the reaction CH2N* → HCN* + H* on Al-terminated θ-CuAl2(001) precovered with 8.2 N per nm² (1.46 nm² cell) was studied in harmonic transition-state theory on optB88-vdW//rev-vdW-DF2 (remark: the same calculation in rev-vdW-DF2 missed its lab check on clean surfaces' barriers; the surface itself rearranges; the layer rearranges into a higher form than its reference, and a lower one may exist; the layer has a lower arrangement that the search missed; the search may have missed a lower arrangement of the layer; may include a further rebuilding of the surface), where its decadic logarithm of the forward rate coefficient in s⁻¹ at 200 °C equals 2.3, its decadic logarithm of the forward rate coefficient in s⁻¹ at 300 °C equals 4.2 and its decadic logarithm of the forward rate coefficient in s⁻¹ at 400 °C equals 5.5.
The Al-Ti pair (Al on Mo's site and Ti on Mo's site) in Mo (Im-3m, No. 229) (108 atoms in the defect-free supercell) was studied in r2SCAN, where its Al–Ti distance in the lowest-energy configuration found equals 5.23 Å.
a single oxygen vacancy with an added SH unit near the amorphous HfO2/amorphous In2O3 heterointerface (0.6 Å into the a-In2O3 from interface 1) was studied in HSE06 (remark: one site in one model; shallow levels aren't counted; the passivant doesn't stay bonded at the defect; includes a wider rearrangement of the stack; a more oxidized form may be more stable; its depth differs with its charge), where its stable charge state q at EF = EV (amorphous In2O3) equals 6 e.
Within transition-state theory on RPBE//r2SCAN+rVV10, the reaction O-H* + O-Zr(NMe2)3* → (O)2Zr(NMe2)2* + HNMe2 (later ligand exchange; following O-H* + Zr(NMe2)4 → O-Zr(NMe2)3* + HNMe2; the grafted Zr is bonded to two O and one OH of the surface) on hydroxylated m-HfO2(001) (7.6 bridging OH nm⁻²) (slab area 1.06 nm² per cell) (remark: r2SCAN+rVV10 missed its lab check on barriers) is found to have a log_10 of the elementary rate constant k in s⁻¹ for passage over the barrier at T = 100 °C of 7.7, a log_10 of the elementary rate constant k in s⁻¹ for passage over the barrier at T = 200 °C of 8.7, a log_10 of the elementary rate constant k in s⁻¹ for passage over the barrier at T = 300 °C of 9.3 and a log_10 of the elementary rate constant k in s⁻¹ for passage over the barrier at T = 400 °C of 9.8.
near-interfacial V_O in Si0.75Ge0.25(001)/SiO2/HfO2 (Si0.75Ge0.25 pseudomorphic to Si) (0.7 Å into the amorphous SiO2 from interface 1, the upper (001) face of Si0.75Ge0.25 against SiO2, total charge 0, reaction: Si-Si + H2O → Si-OH + H-Si) was studied in r2SCAN (remark: one path at one site in one model; not checked against measurements), where its activation energy of the forward reaction equals 0.69 eV, its reverse activation energy equals 2.17 eV and its energy change of the reaction (products minus reactants) equals -1.49 eV.
A Rh_Mg center in MgO (Fm-3m, No. 225) (charge +2, spin 1/2, about D4h symmetry, nucleus: Rh with 6 O at 1.99 to 2.04 Å, part of the defect and with the most spin) was studied in HSE06, where its net unpaired spin inside the atomic Voronoi polyhedron equals 0.726 electrons, its spin-up minus spin-down s occupation in the atom's PAW sphere equals 0.003 electrons, its PAW-sphere p spin population of the atom equals 0.002 electrons and its atomic d spin population ρd (PAW sphere) equals 0.716 electrons.
Within LC-ωPBE-D3(BJ)/SMD//B3LYP-D4 with no outer waters, the aqueous conversion of [Cr(C3H2O4)(OH)(H2O)3] (octahedral, quartet, ligand bound by 2 carboxyl O) to [Cr(C3H2O4)(OH)(H2O)4] (octahedral, quartet, ligand bound by 1 carboxyl O) (balanced by liquid water; ligand, in any protonation state: malonate) (remark: not checked against measurements) is found to have a standard Gibbs energy change at 25 °C of 39.8 kJ/mol.
Within PBEsol, rock salt Al0.75Sc0.25N with Ca on 4.17% of the cation sites and O on 4.17% of the anion sites (stress-free, one quasi-random Al34Sc12Ca2N46O2 cell) (remark: the same calculation in HSE06 missed its lab check) is found to have a computed energy gap (counting any defect levels) of 1.66 eV.
Within PBEsol, a single V atom adsorbed on V(110) (remark: the same calculation in r2SCAN+rVV10 missed its lab check on barriers; functionals disagree on its spin) is found to have a lowest hopping diffusion barrier of 0.128 eV.
Within HSE06 + one-dimensional multiphonon theory, the Li_Ga-Ge_Ga complex in wurtzite GaN (P63mc, No. 186) (total magnetic moment 2 μB for q = +1 and 1 μB for q = 0) (remark: the carrier changes its orbital on the way; from an extrapolated curve; such values missed their lab check badly, and real capture can be far faster) is found to have a direct non-radiative multiphonon capture cross-section for holes at 300 K, defect initially in charge state 0 of 3.6e-16 cm², a direct non-radiative multiphonon capture cross-section for holes at 150 K, defect initially in charge state 0 of 3.4e-16 cm², a direct non-radiative multiphonon capture cross-section for holes at 450 K, defect initially in charge state 0 of 4e-16 cm², a hole trapping coefficient at 300 K via direct multiphonon emission, trap charge state 0 prior to capture of 3.7e-09 cm³/s and an Ea of the hole-capture cross-section σp(T) around 300 K (initial charge state q = 0) of 0.01 eV.
Al on Si's site next to B on Si's site in Si2N2O (Cmc21) (charge -1, spin 1/2, about C1 symmetry, nucleus: Si with 1 O at 1.61 Å and 3 N at 1.74 Å, 4.0 Å from the atom with the most spin) was studied in r2SCAN on HSE06 geometries (remark: the isotropic part lacks core polarization), where its isotropic hyperfine constant a(²⁹Si) equals -4.93 MHz and its anisotropic ²⁹Si hyperfine constant b (A∥ = a + 2b) equals -0.95 MHz.
Within LAK on r2SCAN geometries, an O vacancy with one H 2.3 Å away (charge 0; as H on metal; the missing O was bonded to 1 In and 3 Zn; the metals nearest to the vacant site are Zn at 1.7 Å, Zn at 1.8 Å, Zn at 1.8 Å, In at 2.3 Å and Ga at 3.6 Å) in amorphous 1:1:4 indium-gallium-zinc oxide (remark: not checked against measurements; a learned potential made the glass; it may ionize in a larger cell; this form is never the stable one in HSE06) is found to have an In, Ga and H hyperfine-induced ESR width (SD of the full spectrum about its centre) of 11.3 mT, a root-mean-square width of the entire electron spin resonance spectrum arising from indium, gallium and hydrogen hyperfine interactions (neglecting the nucleus that broadens it most) of 4.7 mT and a participation ratio (PR) of the spin density as a fraction of a roughly 160-atom cell of 0.072.
Within ωB97X-D3(BJ), the transition state for gas-phase ligand exchange between WH(O)2Cl and AlH3 to give WH2(O)2 and AlH2Cl (reaction step 1 of 2 on the singlet potential energy surface) is found to have a W-Cl bond length (bond that breaks during the reaction) of 2.30 Å, a W–Cl Mayer BO (bond cleaved in the reaction) of 1.05, an Al-H bond length (bond that breaks during the reaction) of 2.34 Å, an Al–H Mayer BO (bond cleaved in the reaction) of 0.13, a tungsten–hydrogen distance for the bond that the reaction forms of 1.78 Å and a Mayer bond order (MBO) of the W–H bond created during the reaction of 0.81.
Within ωB97M-V//ωB97X-D3(BJ), gaseous ScH(tBu)2 (name: bis(tert-butyl)hydridoscandium) (remark: not checked against measurements) is found to have a vertical IP of 7.47 eV, an adiabatic ionization energy of 6.72 eV, an AEA (anion rearranges) of 0.43 eV and a vertical detachment energy of the rearranged negative ion of 0.77 eV.
the intermediate in the aqueous cleavage of the Y-O bond of Y(OH)2(H2O)-OY(OH)2(H2O) (a cluster model of Y2O3) by H2O2 (keeping its O-O bond) (3 further explicit waters, etchant at 1 mol/L, a path on which the metal first binds the new group; at this point: with the bond whole and a new group other than water on the metal) was studied in ωB97M-V/SMD//B3LYP-D4, where its Wiberg index of the scissile Y–O bond to the leaving group equals 0.47, its IAO-derived charge of the yttrium center equals 1.38 e and its leaving O atom charge (IAO) equals -0.83 e.
An O atom (bonded to 1 In and 2 Ga; 3.05 Å from the defect) at interstitial H (charge -1; as a hydroxyl; nearest metals Ga at 2.6 Å, In at 2.7 Å, In at 2.9 Å, In at 2.9 Å and Ga at 2.9 Å) in amorphous In-Ga oxide (In:Ga = 1:1) was studied in r2SCAN (remark: such values missed their lab check; a learned potential made the glass; metals trap two of the electrons, and in HSE06 such forms are almost never as stable as charge +1), where its ¹⁷O NMR quadrupolar coupling parameter C_Q equals 4.89 MHz and its η (EFG) equals 0.36.
Within transition-state theory on r2SCAN+rVV10, one triplet O2 molecule in borosilicate glass with four B to 15 Si (modelled as Si30B8O72) (at one cell's bottleneck, in a ring of 6 Si, 2 B and 8 O atoms, centred 2.05 Å from the nearest atom of the undisturbed glass, closest contact O to O 2.43 Å) (remark: not checked against measurements; the glass is a bond-switching model; the search can miss sites where the gas takes an electron or reacts; uncertain by an order of magnitude or more; a real film may be far more permeable) is found to have a log10 P at 25 °C for that cell (dilute-gas permeability P in mol/(m·s·Pa)) of -28.8, a log10 P at 200 °C for that cell (dilute-gas permeability P in mol/(m·s·Pa)) of -23.8, a log10 P at 400 °C for that cell (dilute-gas permeability P in mol/(m·s·Pa)) of -21.2 and a log10 P at 900 °C for that cell (dilute-gas permeability P in mol/(m·s·Pa)) of -18.4.
Within PBEsol, Sr/Mo co-substituted Pca2₁ ZrO2 (Sr on 6.25% of cation sites, Mo on 6.25% of cation sites) (stress-free, one Zr28Sr2Mo2O64 SQS, homogeneous ferroelectric reversal along the tetragonal-mediated path) (remark: not checked against measurements; probably an upper bound) is found to have an energy barrier to polarisation reversal, ΔEb of 11.2 meV per formula unit.
the reaction Rh(Me-amd)(CO)2* → Rh(Me-amd)(CO)* + CO* on Rh(111) precovered with 10.2 Si per nm² (1.57 nm² cell, Me-amd: N,N'-dimethylacetamidinate) was studied in RPBE//rev-vdW-DF2 (remark: the barrier may be too high, as the path starts above the reactants' lowest state), where its transition-state energy relative to the gas-phase reactant equals -0.86 eV.
An ordered monolayer of the sulfonic acid C8H18O3S (R-SO3H → RSO3* + H*, R = octyl, H* on a surface anion) on bare tetragonal SrTiO3(001), TiO2-ended (2.2 molecules per nm², 2 per cell) was studied in r2SCAN+rVV10 on rev-vdW-DF2 geometries (remark: not checked against measurements), where its average reaction energy per adsorbate (uncoated surface and gas as reference, negative = favourable) equals -3.55 eV.
Within r2SCAN on HSE06 geometries, La on Zr's site next to N on O's site in monoclinic ZrO2 (P21/c) (charge +3, spin 1/2, on the O site with 3 Zr at a mean 2.09 Å, about C1 symmetry, nucleus: Zr with 7 O at 2.04 to 2.31 Å, 3.08 Å from the atom with the most spin) is found to have a ⁹¹Zr quadrupole coupling constant CQ of -35.0 MHz and a net unpaired spin inside the atomic Voronoi polyhedron of 0.011 electrons.
An In atom (neighbours O at 2.10, 2.13, 2.21, 2.24, 2.26 and 2.28 Å; nearest metal In at 3.12 Å) in amorphous In-Ga oxide (In:Ga = 3:1) (defect-free, quenched sample 5) was studied in LAK ΔSCF on r2SCAN geometries (remark: not checked against measurements; a learned potential made the glass), where its EB(In 3d) − ⟨EB(In 3d, defect-free film)⟩ equals 0.07 eV.
Y at the coincidence-site interface joining Mo(110) to TiN(001) (minimum-energy site, areal solute density 1/0.84 nm⁻², commensurate 12:10 surface cells, θ = 26.2°, ε(TiN) = -1.9%, -4.1%) was studied in r2SCAN (remark: an idealized interface, with no sites tried inside the TiN), where its r_min(Y–N) measured from the solute equals 2.32 Å, its r_min(Y–Mo) measured from the solute equals 2.67 Å, its r_min(Y–Ti) measured from the solute equals 2.96 Å, its net atomic charge of the Y solute (Bader) equals 1.40 e, its magnetic moment of the Y solute (Hirshfeld) equals 0.00 Bohr magnetons and its V_Vor(Y solute) equals 19.0 Å³.
Within finite-field PBEsol, those unreacted O-H bonds that were held in place (16 per cell) around the step O-H* + Ru(EtCp)2 → O-Ru(EtCp)* + EtCpH on OH-terminated α-Al2O3(0001) with 15.3 bridging OH nm⁻² (supercell cross-section 1.4 nm²) (remark: not checked against measurements; each bond is taken as a local mode) is found to have a total infrared stretching intensity before the reaction step, polarised perpendicular to the surface of 96 km/mol.